First-principles data

Compound	Theory	Shortest bond from adsorbate Ir to surface Ir [Å]
atomic Ir adsorbed on Ir(211)	rev-vdW-DF2	2.54